First-principles data

| Formula | System | Theory | Remark | Only stable charge state within the gap of amorphous InGaZnO4 [e] |
|---|---|---|---|---|
| C_Al point defect close to the interface of amorphous Al2O3 on amorphous InGaZnO4 | 0.1 Å into the amorphous Al2O3 from interface 2, at a site bonded to 4 O | DFT-r2SCAN | one site in one model; shallow levels aren't counted; includes a wider rearrangement of the stack | 1 |